| Crystal | Symmetry | System | Method | Result |
|---|---|---|---|---|
| Zr2Ag2In3Sn | Fmmm | - | WC | calculated band gap 0.00 eV |
| W2B | I4/mcm | at 9 GPa | DFT (PBEsol) | density of states within about 0.2 eV of the Fermi level 0.565 states/eV per atom |
| LiNbN2 | R-3m | - | DFT (PBEsol) | volume 12.3 Å³ per atom |
| MgZn2Cl6 | C2/m | (001) in-plane biaxial strain of -1.5% | hybrid DFT (HSE06) | calculated band gap 5.96 eV |
| Fe3GaC2 | P63/mmc | - | PBEsol+DMFT | calculated band gap 0.00 eV |
| Sc3HfN4 | Cmmm | - | hybrid DFT (HSE06) | density of states within about 0.2 eV of the Fermi level 0.115 states/eV per atom |
| NiAuAg4 | P4/mmm | - | PET-OMat-S (machine-learned potential) | shear modulus (Hill average) 7.92 GPa; Young's modulus (Hill average) 22.99 GPa; elastic constant C11 80.82 GPa; elastic constant C12 80.30 GPa; elastic constant C13 74.63 GPa; elastic constant C33 94.92 GPa |
| C6H10BrNO2 | P-1 | - | rVV10 | volume 9.3 Å³ per atom |